DFT results

r²SCAN+D3(BJ) predicts that a nanosheet of VSb$_{3}$Se$_{8}$ [No. 166] (1 ML) has a ΔH$_{f}$ of -0.30 eV per atom.